DFT results

| formula | space group | case | functional | result |
|---|---|---|---|---|
| tetragonal CoLiO4Si | P4_122, no. 91 | - | Slack's formula on r2SCAN+U's elastic constants | Slack-model lattice thermal conductivity κL at 300 K 13.6 W/m-K |
| Pt2TiO6 | P2/m | (30-1) surface | r2SCAN meta-GGA | surface energy γ 0.74 J m⁻² |
| chalcopyrite zinc germanium nitride | - | - | G₀W₀@r2SCAN (with r2SCAN's spin-orbit coupling added) | calculated Eg^dir (G0W0+SOC) 3.15 eV; calculated offset of the smallest direct gap above the band gap in G0W0 with SOC 0.00 eV |
| orthorhombic Ag2I3Rb | Pmn2_1, no. 31 | - | r2SCAN+rVV10, at 0 K, by one route | spontaneous polarization 13.4 μC/cm2 |